Simulation summary

| formula | system | theory | remark | result |
|---|---|---|---|---|
| tetragonal (P42/nmc) ZrO2 with La on 12.5% of the cation sites, Ge on 6.25% of the cation sites and compensating vacancies on 3.12% of the O sites | stress-free, one quasi-random Zr26La4Ge2O62 cell | HSE | not checked against measurements; the tetragonal cell is distorted, and is tetragonal only on average | minimum pseudocubic lattice parameter 5.157 Å; intermediate pseudocubic lattice parameter 5.179 Å; longest cell edge in the pseudocubic setting 5.202 Å |
| O2 molecule at an interstitial site in amorphous InGaZnO with an In:Ga:Zn ratio of 1:1:2 | at a site beside a void where it rests at charge 0 as a triplet O2 molecule, with O bonded to no metal, and O bonded to no metal | DD-PBE0 | a learned potential made the glass; not checked against measurements, and a related check on crystals missed; one site in one model; includes a lasting rearrangement of the glass | effective U of the defect -0.43 eV |
| tetragonal (P42/nmc) HfO2:Ba with Ba at a cation-site fraction of 3.12% and compensating V_O at an O-site fraction of 1.56% | stress-free, one quasi-random Hf31BaO63 cell | r²SCAN | the same calculation in r2SCAN+rVV10 missed its lab check; the tetragonal cell is distorted, and is tetragonal only on average | relative energy (polar Pca2_1 phase = 0) 58.3 meV per formula unit |
| layered hexagonal (held flat) GaN with In on 50% of the cation sites | stress-free, one quasi-random Ga24In24N48 cell | GGA-PBEsol | not checked against measurements | unit-cell edge length a 3.515 Å; c lattice parameter 4.855 Å |
| amorphous SiO2 with 4.1 Si-CH3 per nm² | surface C atom (bonded to 3 H; 1.0 Å below the adsorbate-free surface's top heavy atom) beside reacted atomic F (bonded to the surface, from which CH3 came loose), coverage 0.69 per nm² | HSE06 ΔSCF on r²SCAN+rVV10 geometries | its lab check passed, but had no case like this; one small patch, and a learned potential made the glass; other products may be lower; less sure, as electrons probably drifted into a level that the hole pulls down; about the mean of a spin-split line | C 1s BE (vs. E_vac of the adsorbate-free surface, one-point calibration to experiment) 290.31 eV |
| gaseous Ru(EtCp)(dmpd) | dmpd: 2,4-dimethylpentadienyl | PBE0-D3(BJ) | - | permanent dipole moment 0.98 D; orbital energy of the HOMO -5.67 eV; calculated E_LUMO − E_HOMO 5.46 eV; zero-point vibrational energy (ZPVE) 794.5 kJ mol⁻¹; standard absolute molar entropy, 298 K 512 J/(mol K); harmonic IR peak position of the most intense band 3039 cm⁻¹ |
| O vacancy with added H near the amorphous Al2O3/amorphous InGa3Zn2O8 interface | 2.6 Å into the amorphous InGa3Zn2O8 from interface 1 | HSE | one site in one model; the passivant doesn't stay bonded at the defect; not checked against measurements | binding energy of H relative to a free H atom (positive if bound), charge state +1 before and after binding 3.18 eV; energy gain on capture of a free H atom (positive if bound), Fermi level at the a-InGa3Zn2O8 conduction band minimum 2.39 eV |
| isolated system of one neutral iron atom and one neutral germanium atom | lowest electronic state found, spin-unrestricted | scalar-relativistic MP2 | unlike r2SCAN's | difference between the numbers of majority- and minority-spin electrons at 1.8 Å 6 |
| non-crystalline In–Ga–Zn oxide with [In]:[Ga]:[Zn] = 2:1:2 | O atom (bonded to 1 In and 2 Zn; to 1 In and 3 Zn without the defect; 3.87 Å from the defect) at interstitial H (charge +1; as a hydroxyl; nearest metals Ga at 2.3 Å, Zn at 2.5 Å, In at 2.5 Å, Ga at 2.6 Å and Zn at 2.9 Å) | HSE06 on r²SCAN geometries | such values missed their lab check; a learned potential made the glass; the sign means little, as η is near 1 | NQCC C_Q for ¹⁷O 4.90 MHz |
| reaction Ir(CH3NC(CH2)NCH3)* → Ir* + CH3NC(CH2)NCH3* on Si-terminated IrSi(011) (axes b < a < c) | - | RPBE//rev-vdW-DF2 | this method puts whole depositions too far uphill | reaction energy for separately adsorbed reactants and products 0.78 eV |
| underdense amorphous InGaZnO4 of density 4.75 g/cm³ | O atom (of a hydroxyl; neighbours In at 2.12 Å (which has 5 O), In at 2.40 Å (5 O); H at 0.979 Å; 0.98 Å from the defect) at interstitial H (charge +1; as a hydroxyl; nearest metals In at 2.6 Å, In at 2.6 Å, In at 3.0 Å, Ga at 3.0 Å and Zn at 3.3 Å) | LAK with a full core hole on r²SCAN geometries | such values missed their lab check; a learned potential made the glass | O K-edge XANES onset shift (same atom, with defect minus without) 1.78 eV; O K-edge absorption centroid shift relative to the same atom without the defect 0.70 eV |
| amorphous oxide of In and Zn in the atomic ratio 1:2 | O atom (bonded to 1 In and 3 Zn at 1.94 to 2.12 Å) (the highest in coupling of 3 such), defect-free, quenched sample 1 | r²SCAN with semicore states | such values missed their lab check; a learned potential made the glass | NQCC C_Q for ¹⁷O 1.72 MHz |
| non-crystalline In–Ga–Zn oxide with [In]:[Ga]:[Zn] = 2:1:1 | O atom (bonded to 3 In and 1 Ga; to 2 In and 1 Ga without the defect; 2.70 Å from the defect) at an O vacancy (charge 0; the missing O was bonded to 3 In and 1 Ga; nearest metals In at 1.5 Å, In at 1.9 Å, Ga at 2.4 Å, In at 2.8 Å and Zn at 3.2 Å) | LAK on r²SCAN geometries | such values missed their lab check; a learned potential made the glass; includes a lasting rearrangement of the glass | NQCC C_Q for ¹⁷O 2.36 MHz |
| gas-phase dissociation InMe2(NMe3) → InMe(NMe3) + CH3 | - | PBE0-D3(BJ)//ωB97X-D3(BJ) | not checked against measurements | bond dissociation energy at 0 K 1.28 eV |
| amorphous oxide of Ga and Zn in the atomic ratio 1:1 | Zn atom (bonded to 4 O; 2.03 Å from the defect) at an O vacancy (charge +2; the missing O was bonded to 1 Ga and 3 Zn; nearest metals Zn at 2.0 Å, Zn at 2.3 Å, Zn at 2.5 Å, Ga at 3.2 Å and Ga at 3.2 Å) | HSE06 on r²SCAN geometries | such values missed their lab check; a learned potential made the glass; includes a lasting rearrangement of the glass | ⁶⁷Zn C_Q 52.7 MHz |
| SH/Cu(111), clean surface | coverage 1.14 per nm², intact | r²SCAN+rVV10 | - | shortest bond length between an S atom of the adsorbate and an Cu atom of the surface 2.27 Å; largest Δd(S-H) on adsorption 0.021 Å |